* hydroxyl-covered monoclinic HfO2(001) with 7.6 bridged OH groups per nm², band of the O-H stretch of hydrogen-bonded OH bonded to two Hf (the 3rd highest in wavenumber of 3 such; one mode per cell) at the reacting site before the step O-H* + (O)2HfCl2* → (O)3HfCl* + HCl (earlier: HfCl4 binds at O-H and loses Cl as HCl, then the grafted group loses Cl as HCl to another O-H; one surface proton had also moved), computational cell 1.1 nm² in area: r²SCAN+rVV10 mean length of the stretching bonds 1.001 Å, Cartesian force constant between the bond's two atoms (along the bond) 31.9 eV/Å², hydrogen-bond length from H to O 1.66 Å
* hydroxylated α-cristobalite SiO2(101) (single silanols, 4.9 OH/nm²), band of the O-H stretch of weakly hydrogen-bonded OH bonded to Si (the lower in wavenumber of 2 such; one mode per cell) at the reacting site before the step O-H* + Hf(NEt2)4 → O-Hf(NEt2)3* + HNEt2, computational cell 1.6 nm² in area: PBEsol mean length of the stretching bonds 0.984 Å